First-principles data

With r2SCAN+rVV10, we obtain for a substrate-free Hf0.5Zr0.5O2 film 8 cation layers thick, cut parallel to the (-101) plane of the monoclinic P21/c crystal (alternating planes of hafnium and zirconium, uptake of 1 NH3 per 35 Å² cell on each face) (remark: not checked against measurements; the lowest empty level may be a vacuum state; sensitive to the arrangement of H; the k-mesh can miss a band edge) a mean electron affinity of the two faces of 0.59 eV and a theoretical electronic band gap (counting any surface states) of 3.82 eV. With one-shot HSE06 on r2SCAN+rVV10 orbitals and geometries, we obtain for a free-standing (110) film of 2 cation layers cut from tetragonal (P42/nmc) ZrO2 (indexed on a 3.6 × 3.6 × 5.2 Å cell, bare, held to its symmetry) (remark: not checked against measurements; keeps its phase only while its symmetry is held; the k-mesh can miss a band edge) an E_vac − E_CBM(bulk) averaged over both faces of 2.43 eV. Calculations on a substrate-free HfO2 film 6 cation layers thick, cut parallel to the (010) plane of the monoclinic P21/c crystal (2×1 in-plane supercell, unpassivated) with r2SCAN+rVV10 (remark: not checked against measurements; the k-mesh can miss a band edge) yield an E_vac − E_CBM(bulk) averaged over both faces of 3.72 eV.